Calculated properties

compound; symmetry; theory; net moment [μB/atom]
orthorhombic Ga2Ni2In2O9; Pbam; PBE+U; 0.13